Simulation summary

gaseous RuH(CO)4, name: tetracarbonylhydridoruthenium by ωB97X-D3(BJ) → interatomic distance d(Ru-H) 1.632 Å, length of the shortest bond between central Ru and ligand C 1.905 Å, maximum Ru–C distance (central atom to ligand) 1.979 Å, narrowest C–Ru–C angle 97 °, widest angle at ruthenium between two Ru–C bonds 158 °, smallest C–Ru–H bond angle 82 °
gaseous RuH(CO)3⁺, singlet, cation of: tricarbonylhydridoruthenium by ωB97X-D3(BJ) → interatomic distance d(Ru-H) 1.530 Å, length of the shortest bond between central Ru and ligand C 1.847 Å, maximum Ru–C distance (central atom to ligand) 1.998 Å, narrowest C–Ru–C angle 90 °, widest angle at ruthenium between two Ru–C bonds 172 °, smallest C–Ru–H bond angle 85 °
gaseous RuH2(CO), name: carbonyldihydridoruthenium by ωB97X-D3(BJ) → center-to-ligand Ru-H separation 1.547 Å, interatomic distance d(Ru-C) 1.774 Å, C–Ru–H angle 85 °, θ(H–Ru–H) 89 °
gaseous RuH2Cl, name: chlorodihydridoruthenium by ωB97X-D3(BJ) (remark: a species has a lower, rearranged form) → center-to-ligand Ru-H separation 1.534 Å, interatomic distance d(Ru-Cl) 2.174 Å, Cl–Ru–H angle 97 °, θ(H–Ru–H) 71 °
gaseous RuHF3, name: trifluorohydridoruthenium by ωB97X-D3(BJ) (remark: a ground state's spin is unsure) → interatomic distance d(Ru-H) 1.512 Å, center-to-ligand Ru-F separation 1.810 Å, θ(F–Ru–F) 119 °, F–Ru–H angle 96 °